First-principles data

Within PBE+D3(BJ), the (110) face of zinc-blende HgSe (F-43m) (4.4 Å thick layer) is found to have a valence band maximum below the vacuum level of 5.40 eV. Experiment gives HgSe (F-43m) an ionisation energy of 5.8 eV (photoelectric threshold). Within HSE06, the (10-10) face of ordered Ge0.75Si0.25 (P6_3mc) (3.4 Å thick hydrogen-passivated film) is found to have a valence band maximum below the vacuum level of 5.35 eV. Within LDA, a 2D form of TiSn2S6 (C2/m) (thickness of 2 layers) is found to have a valence band maximum below the vacuum level of 6.49 eV. Within PBEsol, the (010) face of GeSi2N4 (P2_1/m) (7.4 Å thick layer) is found to have a valence band maximum below the vacuum level of 5.89 eV.